Simulation summary

Q: What does r2SCAN give for the (100) surface of CoPt3 (space group I4/mmm) (5.7 Å film)?
A: The density of states within about 0.2 eV of the Fermi level is 0.993 states/eV per atom and the largest spin moment on one atom is 2.342 μB.

Task: estimate the HSE06 result for the (100) surface plane of O3TiW (space group C2/m, #12) (5.2 Å thick layer).
Answer: density of states within about 0.2 eV of the Fermi level 0.324 states/eV per atom

Task: estimate the LDA result for a (11-20) thin film of AlGa2Ni2 (with a thickness of about 8 Å, orientation given in the ordered crystal's own axes).
Answer: density of states within about 0.2 eV of the Fermi level 0.427 states/eV per atom

Q: What does r2SCAN-L give for the (100) surface plane of SSe5Sn5 (space group C2/m, #12) (12.2 Å thick layer)?
A: The density of states within about 0.2 eV of the Fermi level is 0.548 states/eV per atom.

Task: estimate the r2SCAN+rVV10 result for a nanosheet of MoSe3SnTe (space group Pm, #6) (layer number N = 1).
Answer: density of states within about 0.2 eV of the Fermi level 0.368 states/eV per atom

Q: What does v2-sregTM give for the (110) surface plane of AgSc2Zr2 (space group I4/mmm, #139) (9.0 Å thick layer)?
A: The density of states within about 0.2 eV of the Fermi level is 1.447 states/eV per atom.

Q: What does HSE06 give for the (110) surface plane of BiPdYb (space group F-43m, #216) (4.7 Å thick layer)?
A: The density of states within about 0.2 eV of the Fermi level is 0.714 states/eV per atom.

Task: estimate the r2SCAN result for the (100) surface plane of Pt2Sn (space group I4/mmm, #139) (9.8 Å thick layer).
Answer: density of states within about 0.2 eV of the Fermi level 0.424 states/eV per atom

Q: What does BEEF-vdW give for a nanosheet of NbTe8Zr3 (space group R-3m, #166) (2-layer stack) (remark: doubtful)?
A: The density of states within about 0.2 eV of the Fermi level is 0.291 states/eV per atom.

Q: What does LDA give for the (100) surface of BaPt2As2 (space group I4/mmm) (8.9 Å film) (remark: doubtful)?
A: The density of states within about 0.2 eV of the Fermi level is 0.322 states/eV per atom.

Q: What does r2SCAN give for Mg3Rh2Y3Zn (space group P-62m, #189)?
A: The density of states within about 0.2 eV of the Fermi level is 0.592 states/eV per atom.

Q: What does WC give for MoV2 (space group I4/mmm, #139)?
A: The density of states within about 0.2 eV of the Fermi level is 1.206 states/eV per atom and the mean Fermi velocity is 3.952 10⁵ m/s.

Q: What does rev-vdW-DF2 give for Ru (space group R-3m, #166)?
A: The density of states within about 0.2 eV of the Fermi level is 0.890 states/eV per atom and the mean Fermi velocity is 5.367 10⁵ m/s.

Task: estimate the PBEsol result for the (001) surface of Ti2BN (space group Cmcm) (7.5 Å film).
Answer: density of states within about 0.2 eV of the Fermi level 0.597 states/eV per atom

Task: estimate the r2SCAN result for MgN4Zr3 (space group I4/mmm, #139).
Answer: density of states within about 0.2 eV of the Fermi level 0.215 states/eV per atom

Task: estimate the r2SCAN result for Ag2Si2Yb (space group I4/mmm, #139) (remark: doubtful).
Answer: density of states within about 0.2 eV of the Fermi level 1.180 states/eV per atom